First-principles data

TASK run on C interstitial near the interface of SiO₂ on both c-plane faces of 4H-SiC (model no. 3), 4H-SiC (0001̄) C-face/SiO₂, interface 2, 5.4 Å into the 4H-SiC, charge +2 bonded to 1 C and 2 Si, charge -2 bonded to 4 Si (remark: one site in one model; the same calculation in HSE06 missed its lab check) finished: effective correlation energy U (charge +1) = 0.66 eV, effective correlation energy U (charge 0) = 1.14 eV
HSE06 run on a Ga vacancy near the interface of SiO2 on GaN(1-100), 3.4 Å into the GaN from interface 2, at a site bonded to 4 N (remark: one site in one model; a broken-symmetry spin state; this method missed its lab check) finished: effective correlation energy U (charge 0) = 0.78 eV
r2SCAN run on V_O near the orthorhombic HfO₂(100)/amorphous SiO₂ interface, depth 3.0 Å in o-HfO₂ (from interface 2), 4-fold Hf-coordinated site (remark: one site in one model; the same calculation in HSE06 missed its lab check) finished: effective correlation energy U (charge 0) = 1.24 eV, effective correlation energy U (charge -1) = -0.24 eV